Q: What does HSE06 give for a H interstitial next to a H interstitial in α-quartz GeO₂ (charge +1, spin 1/2, about C1 symmetry, nucleus: Ge with 4 O at 1.73 to 1.74 Å, 3.3 Å from the atom with the most spin) (remark: this charge is never the stable one; the isotropic part lacks core polarization)?
A: The ⁷³Ge isotropic HF parameter a is -30.5 MHz and the ⁷³Ge axial hyperfine parameter b (defined by A∥ = a + 2b) is -1.20 MHz.

Task: estimate the HSE06 result for a Li interstitial next to Ge replacing Si in alpha-quartz SiO₂ (charge 0, spin 1/2, about C1 symmetry, nucleus: Ge with 4 O at 1.78 to 2.01 Å, part of the defect and with the most spin) (remark: this charge is never the stable one; the isotropic part lacks core polarization).
Answer: ⁷³Ge isotropic HF parameter a -823 MHz and ⁷³Ge axial hyperfine parameter b (defined by A∥ = a + 2b) -13.1 MHz

Q: What does DD-PBE0 on HSE06 geometries give for Fe replacing Si in zinc-blende Si₀.₅Ge₀.₅ (an ordered alloy, charge -1, spin 5/2, about Td symmetry, nucleus: Ge with 3 Si at 2.39 Å and 1 Fe at 2.43 Å, 2.43 Å from the atom with the most spin, mean of 4 alike) (remark: the ground state is unsure; the isotropic part lacks core polarization)?
A: The ⁷³Ge isotropic HF parameter a is -5.19 MHz and the ⁷³Ge axial hyperfine parameter b (defined by A∥ = a + 2b) is -1.00 MHz.

Q: What does r²SCAN on HSE06 geometries give for a substitutional Pt atom in diamond-cubic Ge (Fd3̄m, no. 227) (at the measured lattice, charge -1, spin 1/2, about Cs symmetry, nucleus: Ge with 4 Ge at 2.45 Å, 6.2 Å from the atom with the most spin, mean of 2 alike) (remark: sensitive to the k-mesh; rough, as it's sensitive to the k-mesh; the isotropic part lacks core polarization)?
A: The ⁷³Ge isotropic HF parameter a is -14.0 MHz and the ⁷³Ge axial hyperfine parameter b (defined by A∥ = a + 2b) is -2.12 MHz.